First-principles data

Formula & Case & Theory & Remark & Result \\
\hline
Mn at the coincidence interface of Ir(111) with N-terminated TiN(111) & one solute atom per 1.02 nm², matched at 16:13 surface cells, rotated by 13.9°, TiN strained by 0.8% and 0.8% & r2SCAN & this method missed its lab check; an idealized interface, with no sites tried inside the TiN & Rice-Wang strengthening energy per solute atom (positive = strengthening, negative = embrittling), solute remaining on the TiN surface 0.46 eV; solute effect on work of separation, ΔW$_{sep}$ per unit area, solute on the TiN cleavage surface 0.07 J m-2 \\
interfacial N in the Mo(110)/two-layer graphene coincidence supercell & one solute in every 1.12 nm², 16:22 surface cells coincident, 6.2° twist, graphene lattice strained by -0.1% and -2.6% & rev-vdW-DF2 & the same calculation in r2SCAN missed its lab check; an idealized interface, with no sites tried inside the graphene & solute-induced change in the work of separation per solute atom in the Rice-Wang model, solute on the Mo side after fracture (negative = embrittling) -0.79 eV \\
Cu substituted for Mo at the coincidence heterointerface between (110)-oriented tetragonal MoSi$_2$ and (110)-oriented bcc Ta & solute coverage 1 atom per 1.06 nm², 3:7 coincidence cell, 24.7° rotation, Ta strained 1.4% and -3.1% & RPBE & the same calculation in r2SCAN missed its lab check; an idealized interface, with no sites tried inside the Ta; the conductor would break within itself first & Rice-Wang strengthening energy per solute atom (positive = strengthening, negative = embrittling), solute remaining on the MoSi$_2$ surface -1.27 eV \\
Mg at the Σ19 symmetric tilt grain boundary of bcc Mo with boundary plane (116) and tilt axis [1$\bar{1}$0] & solute concentration at the boundary of 1 atom/0.61 nm² & PBEsol & only its sign in r2SCAN was checked against measurements & solute-induced change in the work of separation per solute atom in the Rice-Wang model, lowest-energy site on either fracture surface (negative = embrittling) -1.35 eV \\
P at the coherent Cu(111)/bilayer h-BN interface & A = 0.66 nm² per solute, coincidence lattice of 1:1 surface meshes, azimuthal rotation 0°, BN strained by 0.7% and 0.7% & r²SCAN+rVV10 & the same calculation in r2SCAN missed its lab check; an idealized interface, with no sites tried inside the BN; includes a transfer of charge that parted faces wouldn't have & Rice-Wang strengthening energy per solute atom (positive = strengthening, negative = embrittling), solute remaining on the BN surface 4.45 eV; solute effect on work of separation, ΔW$_{sep}$ per unit area, solute on the BN cleavage surface 1.08 J m-2 \\
B atom in an interstitial site at the Σ11 (113) symmetric tilt grain boundary with tilt axis [1$\bar{1}$0] in fluorite CoSi$_2$ & solute concentration at the boundary of 1 atom/0.94 nm² & PBEsol & not checked against measurements; it's nearly two separate defects in one place; on the faces it's nearly two separate defects; the fracture surfaces are metastable; may depend strongly on the coverage & solute-induced change in the work of separation per solute atom in the Rice-Wang model, lowest-energy site on either fracture surface (negative = embrittling) -1.00 eV \\
Ti segregant at the N-terminated Ir(111)/WC-type TaN(0001) coincidence interface & A = 1.02 nm² per solute, coincidence lattice of 16:13 surface meshes, azimuthal rotation 13.9°, TaN strained by 2.7% and 2.7% & RPBE & the same calculation in r2SCAN missed its lab check; an idealized interface, with no sites tried inside the TaN; the fracture surfaces are metastable & solute-induced change in the work of separation per solute atom in the Rice-Wang model, solute on the Ir side after fracture (negative = embrittling) 0.06 eV \\
TaN (WC-type), (10$\bar{1}$1) twin boundary, O on N site & solute concentration at the boundary of 1 atom/0.90 nm² & RPBE & not checked against measurements & solute-induced change in the work of separation per solute atom in the Rice-Wang model, lowest-energy site on either fracture surface (negative = embrittling) -1.35 eV \\
substitutional Sb on an Si site at the coincidence interface between tetragonal MoSi$_2$(110) and Ti(0001) & solute coverage 1 atom per 0.71 nm², 4:9 coincidence cell, 0.1° rotation, Ti strained 2.8% and 2.5% & PBEsol & the same calculation in r2SCAN missed its lab check; an idealized interface, with no sites tried inside the Ti; a lower structure may exist; a lower, rearranged form isn't counted; the conductor would break within itself first & Rice-Wang strengthening energy per solute atom (positive = strengthening, negative = embrittling), solute remaining on the MoSi$_2$ surface -1.26 eV \\
Ta replacing Al at the (112)[1$\bar{1}$0] STGB in θ-CuAl$_2$ & solute concentration at the boundary of 1 atom/0.83 nm² & RPBE & not checked against measurements; the fracture surfaces are metastable & change in Griffith work of interfacial separation per solute atom (Rice-Wang, negative if embrittling), solute kept at the site where cleavage finds it 1.69 eV \\
Mn at the Mo(110)/β-Si$_3$N$_4$(0001) coincidence interface & A = 1.05 nm² per solute, coincidence lattice of 15:2 surface meshes, azimuthal rotation 19.5°, Si$_3$N$_4$ strained by 3.6% and 1.5% & RPBE & the same calculation in r2SCAN missed its lab check; an idealized interface, with no sites tried inside the Si3N4; the fracture surfaces are metastable; the parted face has a broken bond, near which the guest sits; includes a transfer of charge that parted faces wouldn't have & Rice-Wang strengthening energy per solute atom (positive = strengthening, negative = embrittling), solute remaining on the Si$_3$N$_4$ surface -1.34 eV \\
Mo at the Σ3 (111)[1$\bar{1}$0] symmetric tilt grain boundary of bcc W & solute concentration at the boundary of 1 atom/0.70 nm² & r2SCAN & only its sign was checked against measurements & change in Griffith work of interfacial separation per solute atom (Rice-Wang, negative if embrittling), solute kept at the site where cleavage finds it 0.02 eV; change in ideal work of separation per area, solute remaining where cleavage leaves it 0.00 J m-2 \\